DFT results

Compound, Symmetry, System, Functional, Remark, Result, observed
BaNi2Sn2O7, I4/mmm, -, DFT (PBEsol), not the ground state, DOS near EF (about ±0.4 eV) 0.168 states/eV per atom; DOS spin polarization near EF -11.38 %; maximum local spin moment 1.505 μB, -
MoNi3Al2, P4/mmm, -, r2SCAN meta-GGA, -, DOS near EF (about ±0.4 eV) 0.655 states/eV per atom, -
MnS2, Pa-3, -, DFT (PBEsol), -, DOS near EF (about ±0.4 eV) 0.631 states/eV per atom; DOS spin polarization near EF -94.45 %; maximum local spin moment 1.066 μB, "MnS2 (pyrite, Pa-3): ordered moment 5 μB (for Mn)"
Zr2CuPdAl2, C2/m, -, r2SCAN meta-GGA, doubtful, DOS near EF (about ±0.4 eV) 0.620 states/eV per atom, -
Nb4Si3GeSe4, I-42m, -, MVS, -, DOS near EF (about ±0.4 eV) 0.395 states/eV per atom, -
CuNiO2, C2/m, -, r2SCAN meta-GGA, -, DOS near EF (about ±0.4 eV) 0.427 states/eV per atom; DOS spin polarization near EF 93.17 %; maximum local spin moment 1.099 μB, -
Y4ZrNbZn6, C2/m, -, SG4, -, DOS near EF (about ±0.4 eV) 0.852 states/eV per atom, -
ZrNb2ReS8, P3m1, -, v2-sregTM, -, DOS near EF (about ±0.4 eV) 0.597 states/eV per atom; DOS spin polarization near EF 0.77 %; maximum local spin moment 0.274 μB, -
Co4MnFe3, Im-3m, -, PBEsol+SOC, -, DOS near EF (about ±0.4 eV) 0.649 states/eV per atom; maximum local spin moment 3.037 μB; maximum absolute m_orb over all atomic sites 0.069 μB, -
CuNi2Sn, P4/mmm, -, vdW-DF2, -, DOS near EF (about ±0.4 eV) 0.587 states/eV per atom, -
MgTi2O4 spinel, Fd-3m, "+2% uniaxial strain along [001], other dimensions held", DFT (PBEsol), -, DOS near EF (about ±0.4 eV) 0.592 states/eV per atom; E_strain 3.256 meV atom⁻¹; uniaxial tensile stress (negative in compression) 4.821 GPa, -
HfAgGa, Amm2, -, r2SCAN meta-GGA, -, DOS near EF (about ±0.4 eV) 0.489 states/eV per atom; direction-averaged Drude plasma frequency 4.468 eV; orientationally averaged ρλ figure of merit 13.97 10⁻¹⁶ Ω m², -
Ca2Rh3Co2B4, Fmmm, -, BEEF-vdW, -, DOS near EF (about ±0.4 eV) 0.371 states/eV per atom, -
L11 PdAg, R-3m, -, DFT (PBEsol), -, DOS near EF (about ±0.4 eV) 0.511 states/eV per atom, -
Sn3TeSe8, R-3m, +2.25% shear strain between [11-20] and [0001], rVV10, -, DOS near EF (about ±0.4 eV) 0.335 states/eV per atom; E_strain 0.360 meV atom⁻¹; τ_shear 0.186 GPa, -
ZrPd4Pt4, Cm, -, r2SCAN+SOC, -, DOS near EF (about ±0.4 eV) 0.840 states/eV per atom; enthalpy of mixing ΔH_mix from the I4/mmm end members ZrPt8 and ZrPd8 -23.62 meV atom⁻¹, -
La6FeRuBi2, R3m, -, HSE06 hybrid DFT, -, DOS near EF (about ±0.4 eV) 0.645 states/eV per atom; largest normal-mode wavenumber at the simulation cell's Brillouin-zone center 205.6 cm⁻¹, -
TiIrAl2, Cmmm, -, MS0, -, DOS near EF (about ±0.4 eV) 0.582 states/eV per atom, -
W2Ti2S7Se, P3m1, "+3% biaxial strain in the (0001) plane, other dimensions held", r2SCAN+SOC, -, DOS near EF (about ±0.4 eV) 0.304 states/eV per atom, -
L12 NbIr3, -, -, HSE06 hybrid DFT, -, DOS near EF (about ±0.4 eV) 0.256 states/eV per atom, -
MgCu2O3, Pmmn, -, r2SCAN+rVV10, -, DOS near EF (about ±0.4 eV) 0.345 states/eV per atom, -
Cd7Se4Te3, R3m, -, DFT (PBEsol), -, DOS near EF (about ±0.4 eV) 0.294 states/eV per atom, -
CaAl2Ge2, C2/m, -, r2SCAN meta-GGA, -, DOS near EF (about ±0.4 eV) 0.080 states/eV per atom, -
ZrIr2Fe, P4/mmm, -, r2SCAN meta-GGA, doubtful: it relaxed to a cell whose proportions differ from the given one's by over 8%, DOS near EF (about ±0.4 eV) 0.634 states/eV per atom; DOS spin polarization near EF -61.00 %; largest normal-mode wavenumber at the simulation cell's Brillouin-zone center 243.8 cm⁻¹; maximum local spin moment 3.284 μB, -
ZrHf2O, Cmmm, -, vdW-DF2, -, DOS near EF (about ±0.4 eV) 0.547 states/eV per atom, -
Ti2WAl3, P2/m, -, HSE06 hybrid DFT, -, DOS near EF (about ±0.4 eV) 0.487 states/eV per atom; largest normal-mode wavenumber at the simulation cell's Brillouin-zone center 358.0 cm⁻¹, -
Cu2MnSbS4, I-42m, -, r2SCAN meta-GGA, -, DOS near EF (about ±0.4 eV) 0.281 states/eV per atom; DOS spin polarization near EF 31.42 %; maximum local spin moment 4.148 μB, -
IrPt4, I4/m, -, DFT (PBEsol), -, DOS near EF (about ±0.4 eV) 1.379 states/eV per atom; largest normal-mode wavenumber at the simulation cell's Brillouin-zone center 197.8 cm⁻¹, -
Co6Zn3Si2Ge, Cmmm, -2% biaxial strain in the (001) plane, DFT (PBEsol), -, DOS near EF (about ±0.4 eV) 0.526 states/eV per atom; E_strain 3.887 meV atom⁻¹; ⟨σ∥⟩ (tension positive) -3.195 GPa, -
TaCr2S6, C2/m, -, DFT (PBEsol), -, DOS near EF (about ±0.4 eV) 0.488 states/eV per atom; DOS spin polarization near EF 70.46 %; maximum local spin moment 2.924 μB, -
V2FeW, P4/mmm, -, HSE06 hybrid DFT, -, DOS near EF (about ±0.4 eV) 0.315 states/eV per atom; largest normal-mode wavenumber at the simulation cell's Brillouin-zone center 334.9 cm⁻¹, -
LaGd2Pb9, P-3m1, -, HISS, -, DOS near EF (about ±0.4 eV) 0.519 states/eV per atom; DOS spin polarization near EF 3.57 %; maximum local spin moment 7.210 μB; enthalpy of mixing ΔH_mix from the Pm-3m end members GdPb3 and LaPb3 -0.915 meV atom⁻¹, -